First-principles data

Calculations on an O atom (bonded to 2 In and 1 Ga; 3.11 Å from the defect) at interstitial H (charge -1; as H on metal; nearest metals Ga at 1.6 Å, Ga at 1.8 Å, Ga at 2.9 Å, Ga at 3.1 Å and In at 3.2 Å) in a-InGaO (In:Ga = 1:2) with r2SCAN (remark: not checked against measurements; a learned potential made the glass; usually not the lowest form at this charge; includes a lasting rearrangement of the glass; without the cell's charged background, about 0.2 eV higher per unit of positive charge; with the core hole its sign may differ) yield an O 1s binding energy shift without final-state effects, relative to the O average in the defect-free film of -0.52 eV and an initial-state oxygen 1s core-electron binding energy minus that of the same atom without the defect of -0.01 eV.

Calculations on an O atom (bonded to 2 Ga and 1 Zn; 2.62 Å from the defect) at an O vacancy holding one H (charge +1; as H on metal; the missing O was bonded to 2 Ga and 1 Zn; nearest metals Ga at 2.1 Å, Zn at 2.4 Å, Ga at 2.5 Å, Ga at 2.6 Å and Zn at 3.2 Å) in a-GaZnO (Ga:Zn = 2:1) with r2SCAN (remark: not checked against measurements; a learned potential made the glass; without the cell's charged background, about 0.2 eV higher per unit of positive charge; with the core hole its sign may differ) yield an O 1s binding energy shift without final-state effects, relative to the O average in the defect-free film of 0.11 eV and an initial-state oxygen 1s core-electron binding energy minus that of the same atom without the defect of 0.14 eV.

With r2SCAN, we obtain for an O atom (bonded to 2 In and 1 Ga; 3.76 Å from the defect) at an O vacancy with one H 2.7 Å away (charge -1; as H on metal; the missing O was bonded to 1 In, 1 Ga and 1 Zn; the metals nearest to the vacant site are Zn at 1.8 Å, In at 1.8 Å, In at 2.8 Å, In at 2.9 Å and Ga at 3.1 Å) in amorphous 4:2:3 indium-gallium-zinc oxide (remark: not checked against measurements; a learned potential made the glass; metals trap two of the electrons, and in HSE06 such forms are almost never as stable as charge +1; without the cell's charged background, about 0.2 eV higher per unit of positive charge; with the core hole its sign may differ) an O 1s binding energy shift without final-state effects, relative to the O average in the defect-free film of -0.19 eV and an initial-state oxygen 1s core-electron binding energy minus that of the same atom without the defect of -0.07 eV.

With r2SCAN, we obtain for an O atom (bonded to 1 In, 1 Ga and 1 Zn; 2.83 Å from the defect) at an O vacancy (charge 0; the missing O was bonded to 1 In and 2 Ga; nearest metals Ga at 1.8 Å, In at 1.8 Å, Ga at 2.6 Å, Ga at 3.3 Å and Ga at 3.3 Å) in amorphous 1:4:1 indium-gallium-zinc oxide (remark: not checked against measurements; a learned potential made the glass; with the core hole its sign may differ) an O 1s binding energy shift without final-state effects, relative to the O average in the defect-free film of -0.49 eV and an initial-state oxygen 1s core-electron binding energy minus that of the same atom without the defect of 0.04 eV.

With r2SCAN, we obtain for an O atom (bonded to 3 Ga; 3.60 Å from the defect) at interstitial H (charge -1; as H on metal; nearest metals Ga at 1.6 Å, Ga at 2.0 Å, Ga at 2.7 Å, Ga at 2.9 Å and Ga at 2.9 Å) in amorphous Ga2O3 (remark: not checked against measurements; a learned potential made the glass; usually not the lowest form at this charge; without the cell's charged background, about 0.2 eV higher per unit of positive charge; with the core hole its sign may differ) an O 1s binding energy shift without final-state effects, relative to the O average in the defect-free film of -0.31 eV and an initial-state oxygen 1s core-electron binding energy minus that of the same atom without the defect of -0.21 eV.

Calculations on an O atom (of a hydroxyl; neighbours Zn at 1.92 Å (which has 4 O), Zn at 2.08 Å (5 O), Zn at 2.09 Å (4 O); H at 1.003 Å; 1.0 Å from the defect) at interstitial H (charge +1; as a hydroxyl; nearest metals Zn at 2.5 Å, Zn at 2.6 Å, Zn at 2.6 Å, Zn at 2.7 Å and Zn at 2.7 Å) in a-GaZnO (Ga:Zn = 1:5) with r2SCAN (remark: not checked against measurements; a learned potential made the glass; includes a lasting rearrangement of the glass; without the cell's charged background, about 0.2 eV higher per unit of positive charge; with the core hole its sign may differ) yield an O 1s binding energy shift without final-state effects, relative to the O average in the defect-free film of 0.85 eV and an initial-state oxygen 1s core-electron binding energy minus that of the same atom without the defect of 0.90 eV.

Calculations on an O atom (bonded to 4 In; 3.69 Å from the defect) at interstitial H (charge -1; as H on metal; nearest metals In at 1.8 Å, In at 2.0 Å, In at 2.9 Å, In at 3.1 Å and In at 3.1 Å) in In₂O₃ in the amorphous phase with r2SCAN (remark: not checked against measurements; a learned potential made the glass; usually not the lowest form at this charge; includes a lasting rearrangement of the glass; without the cell's charged background, about 0.2 eV higher per unit of positive charge; with the core hole its sign may differ) yield an O 1s binding energy shift without final-state effects, relative to the O average in the defect-free film of 0.30 eV and an initial-state oxygen 1s core-electron binding energy minus that of the same atom without the defect of 0.09 eV.

With r2SCAN, we obtain for an O atom (bonded to 4 Zn; 3.41 Å from the defect) at an O vacancy (charge 0; the missing O was bonded to 1 In and 3 Zn; nearest metals Zn at 1.9 Å, In at 2.2 Å, Zn at 2.3 Å, Zn at 2.3 Å and In at 3.3 Å) in a-InZnO (In:Zn = 2:1) (remark: not checked against measurements; a learned potential made the glass; includes a lasting rearrangement of the glass; with the core hole its sign may differ) an O 1s binding energy shift without final-state effects, relative to the O average in the defect-free film of -0.22 eV and an initial-state oxygen 1s core-electron binding energy minus that of the same atom without the defect of -0.11 eV.